Calculated properties

PbZrP₂O₈ (P3̄m1, #164)
functional: DFT (LDA)
remark: doubtful
electron effective mass: 1.01 electron masses

KBrCl₂ (R3̄m, #166)
functional: HISS
electron effective mass: 0.96 electron masses

Pb₄SSeTe₂ (P3m1, #156)
functional: DFT-r2SCAN
remark: doubtful
electron effective mass: 0.57 electron masses

YAgSSe (R3̄m, #166)
functional: DFT-PBEsol
electron effective mass: 0.30 electron masses

ZnInGaSe₃Te (P1, #1)
functional: WC
electron effective mass: 0.11 electron masses

InAlBP3 (Pmn21)
functional: DFT-PBEsol
electron effective mass: 0.36 electron masses

Ca₆S₅Se (C2/m, #12)
functional: DFT-PBEsol
remark: doubtful
electron effective mass: 0.39 electron masses

Ba₂AlSbO₆ (Fm3̄m, #225)
functional: DFT-PBEsol
electron effective mass: 0.25 electron masses

Mg₃HgO₄ (P6̄m2, #187)
functional: DFT-r2SCAN
remark: doubtful: the gap is so narrow that the bands may be inverted
electron effective mass: 0.13 electron masses

Ca4NPTe (Cmcm)
functional: r2SCAN+rVV10
electron effective mass: 0.34 electron masses

ZnCd₄S₃Te₂ (P1, #1)
functional: DFT-r2SCAN
electron effective mass: 0.12 electron masses

KMg₄As₃ (P4/mmm, #123)
functional: DFT-PBEsol
electron effective mass: 0.39 electron masses

K₂HfWO₆ (Fm3̄m, #225)
functional: DFT-HSE06
remark: doubtful
electron effective mass: 0.48 electron masses

Al₂Ga₂SnSb₂Te (C2, #5)
functional: LMBJ
electron effective mass: 0.19 electron masses

GaNbO₄ (Pnc2, #30)
functional: r2SCAN+rVV10
remark: doubtful
electron effective mass: 2.85 electron masses

SrSnF₆ (R3̄, #148)
functional: SOGGA11
remark: doubtful
electron effective mass: 0.74 electron masses

CdHgZnS₃ (Imm2, #44)
functional: DFT-PBEsol
electron effective mass: 0.08 electron masses

In₂GaAl₂Sb₅ (R3m, #160)
functional: HISS
electron effective mass: 0.08 electron masses

Mg3Zn3GeO8 (C2/m)
functional: DFT-PBEsol
electron effective mass: 0.27 electron masses

Na3TaSe3S (Cm)
functional: HISS
electron effective mass: 0.97 electron masses

CuHg2AlSe4 (I-42m)
functional: HISS
electron effective mass: 0.11 electron masses

TiSb₂O₆F₂ (P3̄, #147)
functional: r2SCAN+D3(BJ)
remark: doubtful
electron effective mass: 1.50 electron masses

TlKF₂ (R3̄m, #166)
functional: SCAN+rVV10
electron effective mass: 0.62 electron masses

ScBi₂S₄Br (C2/m, #12)
functional: BEEF-vdW
electron effective mass: 0.35 electron masses

TiPdGe (F4̄3m, #216)
functional: DFT (LDA)
electron effective mass: 1.17 electron masses

CdZn2SeTe2 (P3m1)
functional: DFT-HSE06
electron effective mass: 0.12 electron masses

SnSi₃GeO₉ (C2, #5)
functional: DFT-PBEsol
electron effective mass: 1.79 electron masses

Cd2Zn5Se7 (R3m)
functional: DFT-PBEsol
electron effective mass: 0.08 electron masses

Cu₄TiTe₄ (I4̄2m, #121)
functional: DFT-r2SCAN
electron effective mass: 0.81 electron masses

Cu₂GaAlO₄ (P3̄m1, #164)
functional: LDA+U
electron effective mass: 0.49 electron masses

Sr₄OSe₃ (P4/mmm, #123)
functional: r2SCAN+D3(BJ)
electron effective mass: 0.44 electron masses

Cs₄RbCuO₂Te (P4/mmm, #123)
functional: DFT-PBEsol
electron effective mass: 0.44 electron masses